Simulation summary

the reaction Ru(EtCp)(dmpd)* + O* → Ru(CH3C(CH)CHC(CH2)CH3)(EtCp)* + OH* on Ru(0001) precovered with 7.5 O per nm², 1.59 nm² cell, dmpd: 2,4-dimethylpentadienyl by RPBE//rev-vdW-DF2 -> E_act vs. separately adsorbed reactants 1.06 eV
indium gallium zinc oxide in R3m, Ce dopant on a Ga site by DFT-HSE06 -> closest cerium–oxygen distance, charge state +1 2.12 Å, Δr(Ce) from the lattice site, q = +1 0.07 Å, closest cerium–oxygen distance, charge state 0 2.19 Å, Δr(Ce) from the lattice site, q = 0 0.09 Å
rutile TiO2 with 2 Ti replaced by V and 2 O by N in a supercell of 8 formula units, lowest arrangement found, stress-free, space group P1, the ideal rutile cell's axes a ≤ b by DFT (LDA) (remark: not checked against measurements; undoped rutile TiO2 comes out much too soft; includes local shifts around the defects) -> average polar displacement of Ti along a 0.002 Å, mean polar off-centring of titanium along the b axis 0.013 Å, avg. Ti polar shift ∥ c 0.134 Å
reaction Ni(tmeda)Cl* → Ni(tmeda)* + Cl* on Al/Ni-terminated NiAl(110), tmeda: tetramethylethylenediamine by optB88-vdW//rev-vdW-DF2 (remark: this method puts whole depositions too far uphill) -> reaction energy for separately adsorbed reactants and products 0.15 eV
Cl-capped silicon (100)-(2×1) surface, one Cl on each atom of the dimers, reaction B2H6 → B2H5* + H* (opening one of the surface's Si-Si bonds), 1.18 nm² cell, gas at 10 Pa by transition-state theory on ωB97M-V//r²SCAN+rVV10 (remark: r2SCAN+rVV10 missed its lab check on sticking probabilities; the product can fall back, so it assumes a further step that takes 1 s; with estimated vibrations) -> base-10 logarithm of the per-site net rate in s⁻¹ at 150 °C, assuming no competing reactions -28.3, base-10 logarithm of the per-site net rate in s⁻¹ at 250 °C, assuming no competing reactions -22.6, base-10 logarithm of the per-site net rate in s⁻¹ at 350 °C, assuming no competing reactions -18.8, base-10 logarithm of the per-site net rate in s⁻¹ at 450 °C, assuming no competing reactions -16.9
beta-silicon nitride in P6_3/m, Hf dopant on a Si site, neutral, 1e20 defects/cm³ by r²SCAN + T-matrix and Boltzmann transport (remark: this method missed its lab check; this method makes the pure crystal's conductivity far too high) -> mode-averaged phonon scattering rate at 2 THz due solely to defect-induced mass disorder 6.0 ns⁻¹, mode-averaged phonon scattering rate at 3 THz due solely to defect-induced mass disorder 79 ns⁻¹, mode-averaged phonon scattering rate at 4 THz due solely to defect-induced mass disorder 350 ns⁻¹, mode-averaged phonon scattering rate at 6 THz due solely to defect-induced mass disorder 150 ns⁻¹, mode-averaged phonon scattering rate at 8 THz due solely to defect-induced mass disorder 84 ns⁻¹, mode-averaged phonon scattering rate at 12 THz due solely to defect-induced mass disorder 71 ns⁻¹
Al13Os4 in C2/m, r2SCAN structure, axes b < c < a by LAK + Boltzmann transport with a constant relaxation time (remark: the same calculation in r2SCAN missed its lab check on Hall coefficients for a constant mean free path; so anisotropic that a polycrystal's value can lie far from the mean) -> direction-averaged initial slope dρ_H/dB of the ordinary Hall resistivity at 295 K (negative if electron-like) 8.35 ×10⁻¹⁰ m³/C
gas-phase ion-pair formation e⁻ + AsMe2(SMe) → AsMe(SMe)⁺ + CH3⁻ + e⁻ by ωB97M-V//ωB97X-D3(BJ) (remark: not checked against measurements) -> 0 K thermochemical threshold energy 9.63 eV
Pt7Cu in Fm-3m by r²SCAN+SOC (remark: not checked against measurements) -> electron-phonon coupling strength λ 0.459, transport EPC constant λtr 0.465, Allen-Dynes logarithmic average phonon frequency 11.6 meV
reaction RuI2(CO)3(g) → RuI2(CO)2(g) + CO(g) by PBE0-D3(BJ)//ωB97X-D3(BJ) (remark: not checked against measurements) -> bond dissociation energy at 0 K 1.31 eV
Mg_6 cluster on monolayer WSe2, lowest form found, unreacted with the surface by r²SCAN+rVV10 (remark: this method missed its lab check; rests on an intact structure that is metastable against reacting with the surface) -> Eb = [n E_adatom/slab − E_cluster/slab − (n − 1) E_slab]/n 0.50 eV, adatom detachment energy (one atom, final state an isolated adatom) 0.69 eV, per-atom energy with the bulk metal as zero 1.05 eV, cohesive energy per atom of the adsorbed cluster, including its bonding to the surface, vs. free atoms (positive = bound) 0.76 eV, energy cost of dividing into two surface-bound clusters with 4 and 2 atoms 1.07 eV, energy cost of dividing into two surface-bound clusters with 3 and 3 atoms 0.85 eV
amorphous TiO2 with 4.1 OH per nm², reaction Ru(acac)3 → Ru(acac)2* + acac* (Ru(acac)3 = tris(acetylacetonato)ruthenium), 1.46 nm² cell by HSE06-D3(BJ)//r²SCAN+rVV10 (remark: r2SCAN+rVV10 missed its lab check on barriers; a lower, reacted state exists; one patch of a glass that a learned potential made) -> ETS − EIS, with the adsorbed state as initial state (IS) 1.53 eV
gas-phase dissociation ZnHPh⁻ → ZnH⁻ + Ph by ωB97M-V//ωB97X-D3(BJ) (remark: not checked against measurements; the ion is at best metastable) -> dissociation energy D_0 2.48 eV
CH3 loss from Si(CH3)3(OC(CF3)(CHC(CF3)(O)))* to give Si(CH3)2(OC(CF3)(CHC(CF3)(O)))* and CH3* on Ir(111) by harmonic transition-state theory on rev-vdW-DF2 (remark: this method missed its lab check on barriers) -> log10 of the forward rate constant in s⁻¹ at 200 °C 1.6, log10 of the forward rate constant in s⁻¹ at 300 °C 3.4, log10 of the forward rate constant in s⁻¹ at 400 °C 4.7, lg(k_rev/s⁻¹) at 300 °C, site-normalised, unit coverages -4.1, common logarithm of the reaction probability per molecule striking the surface from the gas at 300 °C -0.1
polar Pca2₁ phase of ZrO2 with 6.25 cat.% Sc and compensating vacancies on 1.56% of O sites, (111) film at +1% biaxial strain, one quasi-random Zr30Sc2O63 cell, uniform polarization reversal through the tetragonal structure by DFT (LDA) (remark: the same calculation in r2SCAN+rVV10 missed its lab check; real films switch at far lower fields) -> Ec,int from the path's maximum slope, forward direction 7.2 MV/cm, backward-switching intrinsic Ec, from the steepest gradient of the energy–polarization path 7.0 MV/cm
gaseous tetrakis(ethylmethylamido)titanium (Ti(NEtMe)4), C atom (bonded to 2 H, N and C; one of 4 alike), isolated molecule by RPBE ΔSCF on r²SCAN+rVV10 geometries -> C 1s binding energy (referenced to the vacuum level, calibrated to one measured line) 290.68 eV, C 1s binding energy shift relative to C bonded to 4 H in gas-phase CH4 -0.16 eV
α-cristobalite SiO2(101) with 4.9 single silanols per nm², adsorbed product of the step O-SiH(NMe2)2* + H → O-Si(NMe2)2* + H2 (earlier: SiH(NMe2)3 binds at O-H and loses NMe2 as HNMe2), coverage 0.61 per nm² by r²SCAN on r²SCAN+rVV10 geometries (remark: the product may have lower forms) -> adsorbate-induced vacuum level shift relative to the adsorbate-free surface -0.54 eV
amorphous Ga2O3, Ga atom (bonded to 5 O; to 4 O without the defect; 3.20 Å from the defect) at an O vacancy holding one H (charge +1; as H on metal; the missing O was bonded to 3 Ga; nearest metals Ga at 1.7 Å, Ga at 1.9 Å, Ga at 2.1 Å, Ga at 3.3 Å and Ga at 3.4 Å) by LAK on r²SCAN geometries (remark: such values missed their lab check; a learned potential made the glass) -> gallium-71 quadrupolar coupling C_Q -6.2 MHz
osmium in P6_3/mmc, (0001) intrinsic stacking fault with ...ABABCBCB... stacking, under 3% compressive strain along the plane's normal, counting the work against that constant stress by DFT-r2SCAN (remark: not checked against measurements) -> planar fault energy 543 mJ/m²
a-InGaZnO (In:Ga:Zn = 1:3:2), Ga atom (bonded to 5 O at 1.90 to 2.07 Å), defect-free, quenched sample 1 by DFT-r2SCAN (remark: such values missed their lab check; a learned potential made the glass) -> gallium-71 quadrupolar coupling C_Q 19.5 MHz, asymmetry parameter η of the electric field gradient tensor 0.71
hydroxylated monoclinic HfO2(-111) surface (2.3 terminal OH/nm², 2.3 bridging OH/nm²), surface Hf atom (bonded to 5 O, and to O of the adsorbate; 1.6 Å below the adsorbate-free surface's top heavy atom) beside intact adsorbed CF3COOH, coverage 0.76 per nm² by PBEsol ΔSCF on r²SCAN+rVV10 geometries (remark: its lab check passed, but had no case like this; its calibration, in a metal, may not carry over; at best metastable, as a reacted form is lower; a bond of the surface opens; less sure for a transition metal in a compound) -> BE(Hf 4f7/2) relative to E_vac of the surface prior to adsorption (single-line experimental calibration) 20.92 eV
indium atom replacing tin in a free-standing SnO monolayer by DFT-HSE06 (remark: such sites, shapes and spins missed their lab check) -> net spin polarization N_↑ − N_↓ in the +1 charge state 0.0 μ_B, nearest-neighbor distance of the In atom (to O) in the +1 charge state 2.00 Å, Bader charge of In for the defect in charge state +1 1.87 e, net spin polarization N_↑ − N_↓ in the 0 charge state 1 μ_B, nearest-neighbor distance of the In atom (to O) in the 0 charge state 2.18 Å, Bader charge of In for the defect in charge state 0 1.30 e
a-InGaZnO (In:Ga:Zn = 10:1:1), In atom (bonded to 6 O; 3.56 Å from the defect) at an O vacancy (charge +2; the missing O was bonded to 3 In and 1 Zn; nearest metals Zn at 2.1 Å, In at 2.2 Å, In at 2.3 Å, In at 2.3 Å and Ga at 3.4 Å) by LAK on r²SCAN geometries (remark: such values missed their lab check, which had only other elements; a learned potential made the glass) -> ¹¹⁵In nuclear quadrupole coupling constant (C_Q) 130 MHz
the reaction NH* → H* + N* on Mo/N-terminated β-Mo2N(001) by optB88-vdW//rev-vdW-DF2 (remark: the same calculation in rev-vdW-DF2 missed its lab check) -> activation energy (Ea) relative to the adsorbed reactant state 1.12 eV